DFT results

DFT-PBEsol predicts that Au2GaSn2 [Cmc21] (remark: without LO-TO splitting) has a highest phonon wavenumber at q = 0 (without LO–TO splitting) of 201 1/cm.
PET-OMat-S (machine-learned potential) predicts that orthorhombic V11Co [Immm] (remark: without LO-TO splitting) has a highest phonon wavenumber at q = 0 (without LO–TO splitting) of 284 1/cm.
PET-OMat-S (machine-learned potential) gives MgScZr [P4/nmm] (remark: without LO-TO splitting) a highest phonon wavenumber at q = 0 (without LO–TO splitting) of 248 1/cm.
DFT-PBEsol gives hexagonal SrAgIn [P-62m] (remark: without LO-TO splitting) a highest phonon wavenumber at q = 0 (without LO–TO splitting) of 139 1/cm.
MACE-MPA-0 (machine-learned potential) predicts that tetragonal SrRh2Zn2 [I4/mmm] (remark: without LO-TO splitting) has a highest phonon wavenumber at q = 0 (without LO–TO splitting) of 173 1/cm.
PET-OMat-S (machine-learned potential) gives tetragonal CaRhSb2 [P4/nmm] (remark: without LO-TO splitting) a highest phonon wavenumber at q = 0 (without LO–TO splitting) of 194 1/cm.
PET-OMat-S (machine-learned potential) predicts that hexagonal CaPtGe [P-62m] (remark: without LO-TO splitting) has a highest phonon wavenumber at q = 0 (without LO–TO splitting) of 243 1/cm.
PET-OMat-S (machine-learned potential) gives tetragonal Nb2WCrC2 [P4mm] (remark: without LO-TO splitting) a highest phonon wavenumber at q = 0 (without LO–TO splitting) of 650 1/cm.
PET-OMat-S (machine-learned potential) gives monoclinic ScInAlN3 [C2/c] (remark: without LO-TO splitting) a highest phonon wavenumber at q = 0 (without LO–TO splitting) of 639 1/cm.
DFT-PBEsol predicts that Co2Ag3Cu [P3m1] (remark: without LO-TO splitting) has a highest phonon wavenumber at q = 0 (without LO–TO splitting) of 249 1/cm.
MACE-MPA-0 (machine-learned potential) predicts that YNiAu [P21/c] (remark: without LO-TO splitting) has a highest phonon wavenumber at q = 0 (without LO–TO splitting) of 218 1/cm.
MACE-MPA-0 (machine-learned potential) predicts that monoclinic Sn2MnTe4 [C2/m] (remark: without LO-TO splitting) has a highest phonon wavenumber at q = 0 (without LO–TO splitting) of 161 1/cm.
DFT-PBEsol predicts that tetragonal CoAgAl2 [I-4m2] (remark: without LO-TO splitting) has a highest phonon wavenumber at q = 0 (without LO–TO splitting) of 351 1/cm.
MACE-MPA-0 (machine-learned potential) predicts that hexagonal TaSnSe2 [P-6m2] (remark: without LO-TO splitting) has a highest phonon wavenumber at q = 0 (without LO–TO splitting) of 252 1/cm.
EAM (force field) predicts that W2Mo13 [P-1] (remark: without LO-TO splitting) has a highest phonon wavenumber at q = 0 (without LO–TO splitting) of 273 1/cm.
DFT-PBEsol predicts that orthorhombic Al5As3Sb2 [Imm2] (remark: without LO-TO splitting) has a highest phonon wavenumber at q = 0 (without LO–TO splitting) of 351 1/cm.